Simulation summary

At the r²SCAN level, a thin film exposing the (111) face of Ga₆FeY₂ (about 15 Å thick, orientation given in the ordered crystal's axes, with indium in place of the outermost gallium) shows a mean density of states in a window of roughly ±0.2 eV centred on E_F of 0.329 states/eV per atom, a spin polarization around the Fermi energy of -23.63 % and a largest on-site spin moment of 2.603 μ_B.
At the MVS level, a (110) slab of Ga-III (I4/mmm, tetragonal) (14.0 Å thick film) (remark: doubtful) shows a mean density of states in a window of roughly ±0.2 eV centred on E_F of 0.400 states/eV per atom.